DFT results

When copper gallium telluride (space group #122) is calculated with DFT-r2SCAN (remark: a coarse k-mesh leaves it low), the high-frequency dielectric constant is 10.4. As measured, it has an electronic permittivity of 8 (chalcopyrite, from refractive index squared).

We ran DFT-r2SCAN on As2GaIn (space group #115) (remark: a coarse k-mesh leaves it low) and found that its high-frequency dielectric constant is 11.9.